{"formula": "CFN₂Sc", "sg": "Cmcm", "xc": "GGA-PBEsol", "polycrystalline shear wave velocity [km/s]": 3.662, "Debye characteristic temperature from elastic data [K]": 555.4}
{"formula": "CGe₄Sn", "sg": "I4̄m2", "xc": "PET-OMAD-S (machine-learned potential)", "softest optical mode frequency at q = 0 (negative if unstable) [cm-1]": 54.33}
{"formula": "PdRh₂Sn", "sg": "I4/mmm", "xc": "HSE", "calculated band gap [eV]": 0.0}
{"formula": "AsIn₄N₂P", "sg": "I4̄", "case": "+3% equibiaxial strain in (001), other strain components zero", "xc": "HSE", "calculated band gap [eV]": 0.0}
{"formula": "Cs2KIrO6", "sg": "Fm-3m", "xc": "HSE", "calculated minimum direct band gap [eV]": 1.518}
{"formula": "Ge₄Si₃Sn₅", "sg": "P3m1", "xc": "GGA-PBEsol", "elastic stiffness coefficient c44 [GPa]": 26.35, "Poisson's ratio ν_H in the Hill approximation": 0.281, "Vickers hardness H_V from an empirical formula [GPa]": 4.389, "polycrystalline longitudinal elastic wave velocity v_l [km/s]": 4.359, "polycrystalline shear wave velocity [km/s]": 2.404, "Debye characteristic temperature from elastic data [K]": 267.1}
{"formula": "Cu₂MgS₄Sn", "sg": "I4̄", "xc": "r²SCAN", "mean atomic volume [Å³/atom]": 21}
{"formula": "CdMgSe₅Zn₃", "sg": "R3m", "xc": "SevenNet-0 (machine-learned potential)", "softest optical mode frequency at q = 0 (negative if unstable) [cm-1]": 28.58}
{"formula": "FeB-type MnB", "sg": "Pnma", "xc": "TM", "mean density of states in a window of roughly ±0.2 eV centred on E_F [states/eV per atom]": 0.426, "spin polarisation near the Fermi level [%]": 30.25, "maximum site-projected spin moment [μB]": 2.017}
{"formula": "BrIMg₄N₂", "sg": "R3̄m", "xc": "PET-MAD-S 1.6 (machine-learned potential)", "elastic stiffness coefficient c44 [GPa]": 28.93, "Poisson's ratio ν_H in the Hill approximation": 0.224, "polycrystalline longitudinal elastic wave velocity v_l [km/s]": 5.764, "polycrystalline shear wave velocity [km/s]": 3.438, "Debye characteristic temperature from elastic data [K]": 445.8}
{"formula": "O₂PbV", "sg": "R3̄m", "case": "+2% strain applied along the [112̄0] axis", "xc": "HSE", "maximum site-projected spin moment [μB]": 1.665}
{"formula": "CGaTi₃", "sg": "Cmcm", "case": "-2.4% [001] uniaxial strain, lateral dimensions fixed", "xc": "r²SCAN", "remark": "without LO-TO splitting", "maximum zone-center phonon frequency (no LO-TO splitting) [cm-1]": 656}
{"formula": "CN", "sg": "Pnnm", "case": "+1.6% isotropic strain within the (010) plane", "xc": "GGA-PBEsol", "mean atomic volume [Å³/atom]": 6}
{"formula": "BaMgPd₂Zn₂", "sg": "P3̄m1", "xc": "HSE", "remark": "without LO-TO splitting", "maximum zone-center phonon frequency (no LO-TO splitting) [cm-1]": 231}
{"formula": "Bi₅O₁₂SbW", "sg": "P1", "case": "+4.5% equibiaxial strain in (010), other strain components zero", "xc": "DD-PBE0", "calculated minimum direct band gap [eV]": 3.865}
{"formula": "CoIrRuTa", "sg": "Pmmm", "xc": "SCAN+rVV10", "ΔH_f [eV/atom]": -0.4}